According to PBEsol, NaZnSb (F-43m) has a lowest q = 0 optical phonon frequency ν_opt (minus sign if imaginary) of 122.0 cm⁻¹.